First-principles data

At the PBEsol+DMFT level, a neutral Pb vacancy (VPb) in CaRuPb₂O₆ (P2₁/c, no. 14) (simulation box of 40 atoms) shows a highest long-lived on-site d-electron moment in the paramagnetic (PM) phase of 1.152 Bohr magnetons and a largest instantaneous d-shell moment m_inst of 1.969 Bohr magnetons.

At the PET-OMat-S (machine-learned potential) level, Pd₆AgBi (P4/mmm, no. 123) shows a stiffness matrix element C44 of 49.55 GPa, a Poisson's ratio (Voigt–Reuss–Hill average) of 0.390, a longitudinal sound speed in the polycrystalline material of 3.838 km s⁻¹, a shear sound speed (polycrystalline) of 1.630 km s⁻¹ and a Debye temperature Θ_D from the average sound velocity of 214.5 K.

At the r²SCAN level, Ti₈Al₂C₃NO₂ (Cm, no. 8) shows a mean interatomic distance between carbon and its 6 nearest neighbouring atoms of 2.088 Å and a mean interatomic distance between nitrogen and its 6 nearest neighbouring atoms of 2.081 Å.

At the PBEsol level, Lu₄PdAuCu₂ (Pm, no. 6) shows a longitudinal sound speed in the polycrystalline material of 3.433 km s⁻¹, a shear sound speed (polycrystalline) of 1.673 km s⁻¹ and a Debye temperature Θ_D from the average sound velocity of 205.3 K.

According to r²SCAN, tantalum metal (Pm3̄n, no. 223) has an electronic density of states near the Fermi level (within about 0.4 eV) of 0.939 states/eV per atom.

According to TM, Cd2MgS3 (Cc) (remark: doubtful: it includes the strain energy of another functional's geometry) has a ΔH_f of -0.89 eV/atom.

At the HSE06 level, Ti₃Pd₂PtIn₃ (P6̄2m, no. 189) shows a mean atomic volume of 17.5 Å³ per atom.

At the SCAN level, Cr₁₂GaSn₂ (I4/m, no. 87) (remark: doubtful: it includes the strain energy of another functional's geometry) shows a ΔH_f of 0.12 eV/atom.

At the optB88-vdW level, ordered Sn₀.₇₅Ge₀.₂₅Te₀.₆₂₅Se₀.₃₇₅ (Immm, no. 71) (remark: doubtful: it includes the strain energy of another functional's geometry) shows a ΔH_f of -0.30 eV/atom.

At the r²SCAN+SOC level, a (100)-oriented Zr₂Sb surface (I4/mmm, no. 139) (slab thickness = 4.1 Å) (remark: doubtful: it includes the strain energy of another functional's geometry) shows a surface energy of 1.56 J m⁻².

At the HISS+SOC level, the (11-20) surface of PtCu2Al2 (P3m1) (6.1 Å film) shows a computed VBM–CBM gap of 0.00 eV.

According to PBEsol, TmAgSe₂ (P2₁2₁2₁, no. 19) has an a-axis lattice constant of 4.179 Å, a b of 6.564 Å, a c lattice constant of 13.64 Å, a density of 7.718 g/cc, an average nearest-neighbor distance of 2.681 Å and a closest atom–atom distance of 2.630 Å. As measured, TmAgSe2 (P212121) has a density of 7.35 g/cm³ (orthorhombic, AgErSe2 type, X-ray density).

According to r²SCAN, a (101̄0)-oriented LuAuIn surface (P6̄2m, no. 189) (slab thickness = 20.0 Å) has a surface energy of 1.38 J m⁻².

According to LDA, a neutral B interstitial (Bᵢ) in VB₃ (R3̄m, no. 166) (V-rich environment, 32 atoms per supercell) (remark: doubtful: it includes the strain energy of another functional's geometry) has a formation energy of 2.59 eV.

According to PBEsol, the (10-11) surface of YCr6Ge6 (P6/mmm) (3.9 Å film) has an electronic density of states near the Fermi level (within about 0.2 eV) of 0.564 states/eV per atom.

At the r²SCAN level, a (110)-oriented RhAuCuZn surface (F4̄3m, no. 216) (slab thickness = 4.3 Å) shows a vacuum work function of 4.84 eV.

At the optPBE-vdW level, the (010) surface of Sr2Cu2HfSe5 (C2/m) (8.0 Å film) (remark: doubtful: it includes the strain energy of another functional's geometry) shows a surface energy of 0.56 J m⁻².

At the PET-MAD-S 1.6 (machine-learned potential) level, Y4AlZn5 (Amm2) shows a shear sound speed (polycrystalline) of 2.500 km s⁻¹ and a Debye temperature Θ_D from the average sound velocity of 297.6 K.

At the r²SCAN level, Ga-site In (In(Ga)) in VRh₃Ga₂ (P4/mmm, no. 123) (1 out of 8) shows an a-axis lattice constant of 2.866 Å, a c lattice constant of 10.05 Å, a mean dopant-site bond length (CN = 12) of 2.745 Å and an atomic volume change ΔΩ/Ω_0 of 1.958 %.

At the SevenNet-l3i5 (machine-learned potential) level, HfTi₂O (Cmmm, no. 65) shows a lowest optical phonon frequency at Γ (imaginary shown as negative) of 131.4 cm^-1.

At the r²SCAN level, SrZnSi (P6̄m2, no. 187) shows a bulk modulus K of 55 GPa.

According to PET-OMAD-S (machine-learned potential), Ba5Ca (P-62m) has a ΔH_f of 0.01 eV/atom.

At the r²SCAN+rVV10 level, S substituting for Se (site 5 of 5) in ZrPt3Se5Te3 (P3m1) (1 in 15) shows a substitution energy of -0.40 eV.

At the PBEsol level, a neutral Ni antisite on the Sn site (NiSn) in Y₆NiSn₂ (P6̄2m, no. 189) (simulation box of 27 atoms) shows an electronic density of states near the Fermi level (within about 0.4 eV) of 1.222 states/eV per atom, a spin polarization near the Fermi level of 1.48 % and a largest local magnetic moment (spin contribution) of 0.085 Bohr magnetons.

According to PBEsol, a neutral Nb vacancy (Vac(Nb)) (site 2 of 2) in Nb₂WVS₈ (Pmm2, no. 25) (24-site supercell, all Δμ = 0 relative to the elemental phases) (remark: doubtful: it includes the strain energy of another functional's geometry) has a formation energy of 5.22 eV.

At the HSE06 level, cubic BaSnO3 (Pm-3m) shows an a-axis lattice constant of 4.121 Å. As measured, it has a = 4.109 Å (cubic perovskite).

At the PBEsol level, a neutral O vacancy (site 4 of 5) in NaBaScSi2O7 (P21/m) (24-atom cell, from the pure elements) shows a formation energy of 5.81 eV.

According to PBEsol, a (101)-oriented Sc₄RuZn surface (P4/mmm, no. 123) (slab thickness = 12.4 Å) has a surface energy of 1.62 J m⁻².

At the r²SCAN level, ZrTi₂Pd₅ (Imm2, no. 44) (remark: doubtful: the cell and its end members may not have kept one structure) shows a mixing energy relative to Ti₃Pd₅ and Zr₃Pd₅ in the P4/mmm structure of 12.46 meV per atom.

At the HISS level, a (010)-oriented film of cadmium germanium nitride (film thickness ~14 Å, plane indexed on the ordered lattice, Hg replacing the outermost Cd atoms) shows a computed E_g (direct) of 2.924 eV.

According to LDA, a (110)-oriented Li₂CdGeS₄ surface (Pmn2₁, no. 31) (slab thickness = 10.2 Å) (remark: doubtful: it includes the strain energy of another functional's geometry) has a surface energy of 0.39 J m⁻².

According to HSE06, a (110)-oriented double perovskite barium holmium niobate surface (slab thickness = 11.9 Å) has an ionization potential of 6.04 eV.